Computed values

Q: What does r2SCAN+rVV10 give for Ba3SbBO3 [P6_3/mmc]?
A: The phonon thermal conductivity κ_ph in the direction where it is highest, from the Boltzmann equation with r2SCAN at room temperature is 2.17 W/(m·K).

Task: estimate the r2SCAN meta-GGA result for BaCu2SnSe4 [Ama2].
Answer: phonon thermal conductivity κ_ph in the direction where it is highest, from the Boltzmann equation with r2SCAN at room temperature 1.36 W/(m·K)